formula, space group, system, method, remark, result
low-density non-crystalline InGaZnO4 (mass density 4.75 g/cm³), -, "In atom (with a share of the trapped electrons; neighbours O at 2.12, 2.14, 2.16 and 2.33 Å; nearest metal In at 2.90 Å; 3.68 Å from the defect) at an O vacancy holding one H (charge -1; as H on metal; the missing O was bonded to 3 In; nearest metals In at 2.0 Å, In at 2.2 Å, In at 2.3 Å, Ga at 3.2 Å and Zn at 3.6 Å)", DFT-r2SCAN, "such values missed their lab check, which had only other elements; a learned potential made the glass; it may ionize in a larger cell; metals trap two of the electrons, and in HSE06 such forms are almost never as stable as charge +1", quadrupole coupling C_Q of ¹¹⁵In 119 MHz; field-gradient asymmetry η 0.58
beta-Si3N4, P63/m, "C on N's site next to O on N's site, in its lowest form at each charge", DD-r2SCAN, the pair may not be bound; not checked against measurements, "relaxation volume (charge +1, Fermi level at the valence band top) 2.6 Å³; relaxation volume (charge +1, Fermi level at the conduction band bottom) 4.8 Å³"
α-quartz SiO2, P3221, "C on Si's site next to Mg on Si's site, charge -1, spin 1/2, about C1 symmetry, nucleus: Si with 4 O at 1.60 to 1.66 Å, 1.66 Å from the atom with the most spin", PBEsol on HSE06 geometries, the isotropic part lacks core polarization, isotropic ²⁹Si hyperfine coupling a 35.2 MHz; axial ²⁹Si hyperfine coupling b (A∥ = a + 2b) -0.68 MHz
bare (0001) face of ruthenium, -, "TaCl5 adsorbed on a full inhibitor layer of aniline (bound by aniline → C6H6N* + ½ H2; 1.9 per nm²), 1.57 nm² supercell, gas pressure 10 Pa", transition-state theory on optB88-vdW//r2SCAN+rVV10, "not checked against measurements; the inhibitors move aside, over an unknown barrier; with estimated vibrations", "log10 of the equilibrium fractional coverage by the intact molecule, ignoring reactions (400 °C) 0.0"
the reaction TiCl* → Ti* + Cl* on Al-terminated Al3Ti(110), -, -, r2SCAN+rVV10//rev-vdW-DF2, the same calculation in rev-vdW-DF2 missed its lab check, activation barrier from the adsorbed reactant 1.12 eV
hydroxylated monoclinic ZrO2(-111) surface with a bridging OH density of 4.5 nm⁻², -, "reaction O-Zr(NMe2)3* + O3 → O-Zr(NMe2)2(NMeCH2-OOOH)* (oxidant's insertion; following O-H* + Zr(NMe2)4 → O-Zr(NMe2)3* + HNMe2; the grafted Zr is bonded to two O of the surface), A = 1.33 nm² per surface cell", transition-state theory on ωB97M-V//r2SCAN+rVV10, not checked against measurements; a higher saddle may lie on the way; a lower path may exist; an electron probably moves on adsorption; one determinant describes ozone poorly; the surface has already gained unpaired spins, "log10 of the rate constant of crossing the barrier in s⁻¹ (from the adsorbed state, 100 °C) -4.6; log10 of the rate constant of crossing the barrier in s⁻¹ (from the adsorbed state, 200 °C) -0.7; log10 of the rate constant of crossing the barrier in s⁻¹ (from the adsorbed state, 300 °C) 1.8; log10 of the rate constant of crossing the barrier in s⁻¹ (from the adsorbed state, 400 °C) 3.6"
"hydroxylated monoclinic HfO2(-111), with 2.3 terminal OH and 2.3 bridging OH per nm²", -, "reaction O-H* + Ir(acac)3 → O-Ir(acac)2* + Hacac (first ligand exchange), 1.31 nm² cell", ωB97M-V//r2SCAN+rVV10, r2SCAN+rVV10 missed its lab check on barriers; a structure isn't fully relaxed; crowded by its periodic images, transition-state energy (relative to the separated reactants) 0.17 eV
unmodified TiN (100) surface, -, "ordered monolayer of the amine C18H39N (R-NH2 → RNH2*, R = octadecyl), surface density 4.48 molecules per nm², 2 in each cell", r2SCAN+rVV10 on rev-vdW-DF2 geometries, this kind of calculation missed its lab check; such changes were mostly too negative, change in work function on coating -1.84 eV